1. lanthanum yttrium bismuth telluride (La2YBiTe2) (C2): BEEF-vdW density of states within about 0.4 eV of the Fermi level 0.764 states/eV per atom